DFT results

crystal, space group, method, relative total energy (Pnna phase taken as zero) [meV atom⁻¹]
WGeO4, #13, r²SCAN+rVV10, 73.35